Computed values

r²SCAN run on Ca2CuSn3 (Pmm2) finished: nearest-neighbour bond length d(Cu–Sn) = 2.47 Å, nearest-neighbour Sn–Sn distance = 2.79 Å, nearest-neighbour bond length d(Ca–Cu) = 3.27 Å, nearest-neighbour bond length d(Ca–Sn) = 3.29 Å